Computed values

Compound, Symmetry, Method, Result
Na2MgSn, P6_3/mmc, r2SCAN meta-GGA, Mg–Sn nearest-neighbor distance 2.91 Å; Na–Sn nearest-neighbor distance 3.32 Å
Na3La2ScTe6, C2/m, r2SCAN+rVV10, Sc–Te nearest-neighbor distance 2.98 Å; Na–Te nearest-neighbor distance 3.17 Å; La–Te nearest-neighbor distance 3.20 Å
Ag6NiCl12, R-3, r2SCAN+U+rVV10, Ni–Cl nearest-neighbor distance 2.40 Å; Ag–Cl nearest-neighbor distance 2.45 Å
CsHgZnF6, Imma, r2SCAN meta-GGA, Zn–F nearest-neighbor distance 1.93 Å; Hg–F nearest-neighbor distance 2.18 Å; Cs–F nearest-neighbor distance 3.24 Å
Rh5Zn2Sn, I4/mmm, r2SCAN meta-GGA, Rh–Zn nearest-neighbor distance 2.60 Å; nearest-neighbour Rh–Rh distance 2.73 Å; Rh–Sn nearest-neighbor distance 2.73 Å
Y5Ga4, C2/m, r2SCAN meta-GGA, nearest-neighbour Ga–Ga distance 2.60 Å; Y–Ga nearest-neighbor distance 2.94 Å
Rb2Au2SnS4, P-1, r2SCAN+rVV10, Au–S nearest-neighbor distance 2.30 Å; Sn–S nearest-neighbor distance 2.40 Å; Rb–S nearest-neighbor distance 3.31 Å
CaLa4Fe, P21/m, r2SCAN meta-GGA, La–Fe nearest-neighbor distance 2.74 Å; Ca–La nearest-neighbor distance 3.76 Å
Ta4AuAlC2, P-6m2, r2SCAN meta-GGA, Ta–C nearest-neighbor distance 2.16 Å; Ta–Al nearest-neighbor distance 2.86 Å; Ta–Au nearest-neighbor distance 2.88 Å
Ba3CaP2Br2, Cm, r2SCAN+rVV10, Ca–P nearest-neighbor distance 2.89 Å; Ba–P nearest-neighbor distance 3.12 Å; Ba–Br nearest-neighbor distance 3.38 Å; Ca–Br nearest-neighbor distance 3.38 Å
LaRuSn2, P21/m, r2SCAN meta-GGA, Ru–Sn nearest-neighbor distance 2.56 Å; La–Ru nearest-neighbor distance 3.36 Å
Sr3AlP3, Pnma, r2SCAN+rVV10, Al–P nearest-neighbor distance 2.39 Å; Sr–P nearest-neighbor distance 2.96 Å
Rb3Na2TlBi2, P3m1, r2SCAN+rVV10, Na–Bi nearest-neighbor distance 3.26 Å; Na–Tl nearest-neighbor distance 3.51 Å; Rb–Tl nearest-neighbor distance 3.66 Å; Rb–Bi nearest-neighbor distance 3.67 Å
Y7Zn2Te2, Imm2, r2SCAN meta-GGA, Y–Zn nearest-neighbor distance 2.93 Å; Y–Te nearest-neighbor distance 3.12 Å
La3RhIn3Sn2, P-62m, r2SCAN meta-GGA, Rh–In nearest-neighbor distance 2.91 Å; La–Rh nearest-neighbor distance 3.03 Å; In–Sn nearest-neighbor distance 3.08 Å
Ba2ScGaSe5, Cmc2_1, r2SCAN+rVV10, Ga–Se nearest-neighbor distance 2.35 Å; Sc–Se nearest-neighbor distance 2.59 Å; Ba–Se nearest-neighbor distance 3.21 Å
Nb2Ni2Ir, P4/mbm, r2SCAN meta-GGA, nearest-neighbour Ni–Ni distance 2.36 Å; Nb–Ni nearest-neighbor distance 2.44 Å; Ni–Ir nearest-neighbor distance 2.65 Å
Sr3LaBiCu2HgO10, P1, r2SCAN+U, Cu–O nearest-neighbor distance 1.87 Å; Hg–O nearest-neighbor distance 2.00 Å; Bi–O nearest-neighbor distance 2.06 Å; La–O nearest-neighbor distance 2.48 Å; Sr–O nearest-neighbor distance 2.57 Å
Sc2HfAl6, P6/mmm, r2SCAN meta-GGA, nearest-neighbour Al–Al distance 2.56 Å; Hf–Al nearest-neighbor distance 3.00 Å; Sc–Al nearest-neighbor distance 3.01 Å
Zr2RhPd, Pmc21, r2SCAN meta-GGA, Zr–Rh nearest-neighbor distance 2.67 Å; Zr–Pd nearest-neighbor distance 2.78 Å
CaAg2SiSe4, I222, r2SCAN+rVV10, Si–Se nearest-neighbor distance 2.28 Å; Ag–Se nearest-neighbor distance 2.61 Å; Ca–Se nearest-neighbor distance 3.02 Å
MgPd2In, Cmcm, r2SCAN meta-GGA, Mg–Pd nearest-neighbor distance 2.74 Å; Pd–In nearest-neighbor distance 2.76 Å
CeCu5Au, Pnma, r2SCAN meta-GGA, nearest-neighbour Cu–Cu distance 2.45 Å; Cu–Au nearest-neighbor distance 2.63 Å; Ce–Cu nearest-neighbor distance 2.92 Å
GdMgCu, P-62m, r2SCAN meta-GGA, Mg–Cu nearest-neighbor distance 2.73 Å; Gd–Cu nearest-neighbor distance 3.04 Å
NaAgHgBr4, Imma, r2SCAN+rVV10, Hg–Br nearest-neighbor distance 2.65 Å; Ag–Br nearest-neighbor distance 2.82 Å; Na–Br nearest-neighbor distance 2.90 Å
Cs3Ag2CdBr9, P-3m1, r2SCAN+rVV10, Ag–Br nearest-neighbor distance 2.68 Å; Cd–Br nearest-neighbor distance 2.73 Å; Cs–Br nearest-neighbor distance 3.82 Å
ScZrSb2, I4_1/amd, r2SCAN+rVV10, Sc–Sb nearest-neighbor distance 2.91 Å; Zr–Sb nearest-neighbor distance 2.91 Å
Fr2AgSbBr6, Fm-3m, r2SCAN+rVV10, Ag–Br nearest-neighbor distance 2.79 Å; Sb–Br nearest-neighbor distance 2.79 Å; Fr–Br nearest-neighbor distance 3.95 Å
K2UI2Br4, C2/m, r2SCAN+U, U–Br nearest-neighbor distance 2.78 Å; U–I nearest-neighbor distance 3.04 Å; K–Br nearest-neighbor distance 3.41 Å
MgV3O(PO4)3, P2_1, r2SCAN+U, P–O nearest-neighbor distance 1.49 Å; V–O nearest-neighbor distance 1.89 Å; Mg–O nearest-neighbor distance 1.98 Å
C32H30Cu2N6O6, P-1, r2SCAN+rVV10, H–C nearest-neighbor distance 1.08 Å; H–O nearest-neighbor distance 1.20 Å; C–O nearest-neighbor distance 1.29 Å; N–C nearest-neighbor distance 1.30 Å; nearest-neighbour C–C distance 1.38 Å; Cu–O nearest-neighbor distance 1.87 Å
BaCuGe, P2_13, r2SCAN meta-GGA, Cu–Ge nearest-neighbor distance 2.41 Å; Ba–Cu nearest-neighbor distance 3.22 Å